First-principles data

According to HSE06 hybrid DFT, CaAg2SiSe4 in I222 has an average volume per atom of 24.9 Å^3/atom. According to r2SCAN meta-GGA, NiPtAl4 in P4/mmm has an average volume per atom of 16.0 Å^3/atom. According to vdW-DF3-opt2, Cd2HgS3 in Imm2, No. 44 has an average volume per atom of 25.7 Å^3/atom. According to EAM (force field), L12 FePd3 has an average volume per atom of 14.0 Å^3/atom. At the MS2 level, Cd3HgSe3S in Amm2 shows an average volume per atom of 28.0 Å^3/atom. According to r2SCAN meta-GGA, LaHfNbN3 in P2_1/m, No. 11 has an average volume per atom of 13.3 Å^3/atom. At the r2SCAN meta-GGA level, Mn2Al in I4/mmm, No. 139 shows an average volume per atom of 11.3 Å^3/atom. According to HSE06 hybrid DFT, RbK2Tl3I6 in C2/m, No. 12 has an average volume per atom of 46.5 Å^3/atom.